[r²SCAN+rVV10] rhombohedral Sb2Se3 [R-3m], (0001) surface: surface energy = 0.16 J m⁻²
[r2SCAN] Al3 N1 Zr5 [P6_3/mcm], (11-21) facet: surface energy = 1.92 J m⁻²
[r2SCAN] Ba2Mg3H10 [C2/m], (20-1) surface: surface energy = 0.56 J m⁻²
[r2SCAN] Al1 C1 N1 Si1 [Pca2_1], (100) facet: surface energy = 2.47 J m⁻²
[r2SCAN] L12 Pt3In [Pm-3m], (221) surface: surface energy = 1.58 J m⁻²
[PBEsol] D03 Fe3Ga, (331) facet: surface energy = 2.48 J m⁻²
[r2SCAN] orthorhombic Cu3Ge, (001) facet: surface energy = 1.04 J m⁻²
[r2SCAN] Bi1 Li2 Te3 [P-1], (01-1) facet: surface energy = 0.14 J m⁻²